Computed values

OH-terminated amorphous SiO<sub>2</sub> (4.1 OH nm⁻²), bis(cyclopentadienyl)ruthenium adsorbed on a full inhibitor layer of bis(dimethylamino)dimethylsilane (bound by SiMe2(NMe2)2 + H* → SiC4H12N* + C2H7N; 2.1 per nm²), less one molecule per cell,, 1.45 nm² surface unit cell | r2SCAN+rVV10 (remark: not checked against measurements; one patch of a glass that a learned potential made; the reference layer relaxed to a lower form; the slab has a lower form) | energy change on adsorption of the intact molecule (negative if bound) -0.69 eV
bare W(110), tetrakis(ethylmethylamido)hafnium adsorbed on a full inhibitor layer of pyridine (bound by pyridine → C5H4N* + ½ H2; 4.7 per nm²), 1.48 nm² cell | optB88-vdW//r2SCAN+rVV10 (remark: not checked against measurements) | energy change on adsorption of the intact molecule (negative if bound) -0.94 eV
OH/NH-covered β-Si<sub>3</sub>N<sub>4</sub>(0001), with 6.0 OH nm⁻² and 6.0 NH nm⁻², pyridine adsorbed, 1.50 nm² surface unit cell | optB88-vdW//r2SCAN+rVV10 (remark: not checked against measurements; the slab has a lower form) | energy change on adsorption of the intact molecule (negative if bound) -0.89 eV
clean Cu(111), RuO4 adsorbed on a full inhibitor layer of (dimethylamino)dimethyl(octyl)silane (bound by SiMe2(nOct)(NMe2) → SiC12H28N* + ½ H2; 1.3 per nm²), less one molecule per cell,, 1.48 nm² surface unit cell | rev-vdW-DF2//r2SCAN+rVV10 (remark: not checked against measurements) | energy change on adsorption of the intact molecule (negative if bound) -2.89 eV
bare Ru(0001), tricarbonyl(2,3-dimethylbutadiene)ruthenium adsorbed on a full inhibitor layer of ethanol (bound by EtOH → C2H5O* + ½ H2; 5.7 per nm²), less one molecule per cell,, 1.57 nm² cell | rev-vdW-DF2//r2SCAN+rVV10 (remark: not checked against measurements; it binds more strongly between the inhibitors) | energy change on adsorption of the intact molecule (negative if bound) -0.33 eV
OH-terminated amorphous Al<sub>2</sub>O<sub>3</sub> (7.2 OH nm⁻²), tetrakis(dimethylamido)molybdenum adsorbed, 1.11 nm² surface unit cell | r2SCAN+rVV10 (remark: not checked against measurements; a lower, reacted state exists; a structure isn't fully relaxed; one patch of a glass that a learned potential made; the slab has a lower form) | energy change on adsorption of the intact molecule (negative if bound) -1.50 eV